## second transition state in the aqueous cleavage of the Si-Si bond of SiF2-Si on an edge of a ten-atom cage cut from silicon and capped with H, as on a (100) face (a cluster model of silicon) by acid hydrolysis with H3O⁺, 3 further explicit waters, etchant at 1 mol/L, associative path; at this point: H transfer
B3LYP-D4/C-PCM results
silicon–silicon separation along the bond to the leaving group: 2.354 Å
imaginary frequency (absolute value): 307 cm-1

## intermediate in the aqueous cleavage of the Si-Si bond of SiHF2-SiH3 (a cluster model of silicon) by HF with H3O⁺, 3 further explicit waters, etchant at 1 mol/L, its parts already together, associative path; at this point: adduct
B3LYP-D4/C-PCM results
silicon–silicon separation along the bond to the leaving group: 2.352 Å

## second transition state in the aqueous cleavage of the Si-Si bond of SiF-Si at a corner of a ten-atom cage cut from silicon and capped with H, as on a (111) face (a cluster model of silicon) by water (helped by H3PO4), 3 further explicit waters, etchant at 1 mol/L, associative path; at this point: Si-Si breaks and 2 H transfers
B3LYP-D4/C-PCM results
silicon–silicon separation along the bond to the leaving group: 3.561 Å
imaginary frequency (absolute value): 70 cm-1

## second transition state in the aqueous oxidation of the Si-Si bond of Si(SiH3)3-SiH3 (a cluster model of silicon) by peracetic acid with HF, 3 further explicit waters, etchant at 1 mol/L, its parts already together, multistep oxidation; at this point: Si-O forms, Si-Si breaks, O-O breaks and H transfer
B3LYP-D4/C-PCM results
silicon–silicon separation along the bond to the leaving group: 2.429 Å
imaginary frequency (absolute value): 401 cm-1
length of the forming Si–O bond: 2.623 Å
angle of the bond being formed to the leaving-group bond: 43 deg

## second transition state (TS2) of Si–Si bond oxidation by H$_{2}$O$_{2}$ in water, Si(SiH$_{3}$)(OH)$_{2}$–SiH$_{3}$ cluster model of Si, 6 further explicit waters, etchant at 1 mol/L, multistep oxidation; at this point: Si-O forms, Si-Si breaks, O-O breaks and H transfer
B3LYP-D4/C-PCM results
silicon–silicon separation along the bond to the leaving group: 2.447 Å
imaginary frequency (absolute value): 462 cm-1

## third intermediate in the aqueous cleavage of the Si-Si bond of SiH(NH2)2-SiH3 (a cluster model of silicon-rich nitride) by HF, 3 further explicit waters, etchant at 1 mol/L, associative path; at this point: adduct
B3LYP-D4/C-PCM results
silicon–silicon separation along the bond to the leaving group: 2.416 Å

## first intermediate in the aqueous cleavage of the Si-Si bond of Si(SiH3)(OH)2-SiH3 (a cluster model of silicon) by water, 6 further explicit waters, in pure water, associative path; at this point: adduct
B3LYP-D4/C-PCM results
silicon–silicon separation along the bond to the leaving group: 2.450 Å